First-principles data

compound & system & functional & remark & result \\
\hline
bare Ru(0001) surface & bis(ethylcyclopentadienyl)ruthenium adsorbed on a full inhibitor layer of butyl(dimethylamino)dimethylsilane (bound by SiMe2(nBu)(NMe2) → SiC8H20N* + ½ H2; 1.9 per nm²), 1.57 nm² cell & transition-state theory on r2SCAN+rVV10 & not checked against measurements; with estimated vibrations & Arrhenius activation energy of molecular desorption (250 °C) 0.68 eV; log10 of the prefactor of molecular desorption in s⁻¹ (250 °C) 18.2; log10 of the rate constant of molecular desorption in s⁻¹ (150 °C) 10.1; log10 of the rate constant of molecular desorption in s⁻¹ (250 °C) 11.7; log10 of the rate constant of molecular desorption in s⁻¹ (350 °C) 12.7 \\
TiN(100) (clean surface) & reaction HfCl4 → HfCl3* + Cl* at a full inhibitor layer of ethanol (bound by EtOH → C2H5O* + ½ H2; 6.7 per nm²), 1.78 nm² cell, gas at 10 Pa & transition-state theory on optB88-vdW//r2SCAN+rVV10 & not checked against measurements; from a constrained structure, not a true saddle; the top is only an upper limit; the top may be a constrained point on the way into the layer; with estimated vibrations & log10 of the rate constant of the reaction from the adsorbed state in s⁻¹ (250 °C) -1.6; log10 of the reverse rate constant in s⁻¹ (250 °C) -2.0; log10 of the reaction probability per collision (250 °C) -14.6 \\
amorphous HfO2 with 6.7 OH/nm² & reaction O-[C4H12NSi]* + Hf(NO3)4 → O-Hf(NO3)3* + [C4H12NSi]NO3 at a full inhibitor layer of bis(dimethylamino)dimethylsilane (bound by SiMe2(NMe2)2 + H* → SiC4H12N* + C2H7N; 1.7 per nm²), 1.19 nm² cell, gas at 10 Pa & transition-state theory on r2SCAN+rVV10 & not checked against measurements; an unconfirmed saddle; one patch of a glass that a learned potential made; with estimated vibrations & log10 of the prefactor of the reaction from the adsorbed state in s⁻¹ (250 °C) 10.1; log10 of the rate constant of the reaction from the adsorbed state in s⁻¹ (250 °C) -8.5 \\
amorphous SiO2 with 4.1 OH per nm² & RuO4 adsorbed on a full inhibitor layer of (dimethylamino)dimethyl(octyl)silane (bound by SiMe2(nOct)(NMe2) + H* → SiC10H23* + C2H7N; 2.8 per nm²), less one molecule per cell,, 1.45 nm² cell & transition-state theory on optB88-vdW//r2SCAN+rVV10 & not checked against measurements; a better pose may have been missed; one patch of a glass that a learned potential made; the reference layer relaxed to a lower form; the slab has a lower form; with estimated vibrations & Arrhenius activation energy of molecular desorption (250 °C) 0.45 eV; log10 of the rate constant of molecular desorption in s⁻¹ (150 °C) 10.0; log10 of the rate constant of molecular desorption in s⁻¹ (250 °C) 11.0; log10 of the rate constant of molecular desorption in s⁻¹ (350 °C) 11.7 \\
bare Cu(100) surface & reaction Ru(tmm)(CO)3 → Ru(tmm)(CO)2* + CO* (Ru(tmm)(CO)3 = tricarbonyl(trimethylenemethane)ruthenium) at a full inhibitor layer of butanethiol (bound by BuSH → C4H9S* + ½ H2; 5.9 per nm²), 1.01 nm² cell & rev-vdW-DF2//r2SCAN+rVV10 & not checked against measurements; a higher saddle may lie on the way; a surface atom is drawn up, over an unknown barrier; an unconfirmed saddle & transition-state energy (relative to the separated reactants) 2.65 eV; activation barrier (from the adsorbed state) 2.95 eV; shift of the transition-state energy by the inhibitor (inhibited less uninhibited surface, each at its best site) 3.15 eV \\
bare W(110) & reaction Hf(NMe2)4 → C8H23HfN4* + H* (by C-H scission; Hf(NMe2)4 = tetrakis(dimethylamido)hafnium) at a full inhibitor layer of pentanenitrile (bound by BuCN → C5H8N* + ½ H2; 2.7 per nm²), 1.48 nm² cell, gas at 10 Pa & transition-state theory on r2SCAN+rVV10 & not checked against measurements; a product has no bond to the surface, and might desorb; with estimated vibrations & log10 of the reverse rate constant in s⁻¹ (250 °C) 10.3 \\
amorphous Al2O3 with 7.2 OH/nm² & reaction C8H11O3Si* + H2 → C8H12O3Si + H* at a full inhibitor layer of trimethoxy(phenyl)silane (bound by SiPh(OMe)3 + H* → SiC8H11O2* + CH4O; 1.8 per nm²), 1.11 nm² cell & HSE06-D3(BJ)//r2SCAN+rVV10 & r2SCAN+rVV10 missed its lab check on layers' densities and losses; crowded by its periodic images; one patch of a glass that a learned potential made; the slab has a lower form & activation barrier (from the adsorbed state) 1.81 eV; transition-state energy (relative to the separated reactants) 1.71 eV \\
bare Mo(110) surface & reaction MoF6 → MoF5* + F* at a full inhibitor layer of butanethiol (bound by BuSH → C4H9S* + ½ H2; 5.9 per nm²), 1.54 nm² cell, gas at 10 Pa & transition-state theory on optB88-vdW//r2SCAN+rVV10 & not checked against measurements; each molecule is taken to wait as the bound ion; from a constrained structure, not a true saddle; the adsorbed precursor is ionized, so this holds only at about one per cell; the inhibitors move aside, over an unknown barrier; the top may be a constrained point on the way into the layer; with estimated vibrations & log10 of the rate constant of the reaction from the adsorbed state in s⁻¹ (400 °C) -0.5 \\
TiC(100) (clean surface) & reaction Hf(NMe2)4 → C8H23HfN4* + H* (by C-H scission; Hf(NMe2)4 = tetrakis(dimethylamido)hafnium) at a full inhibitor layer of butanethiol (bound by BuSH → C4H9S* + H*; 2.5 per nm²), 1.21 nm² cell & optB88-vdW//r2SCAN+rVV10 & not checked against measurements & reaction energy (from the separated reactants to the adsorbed products) -0.22 eV \\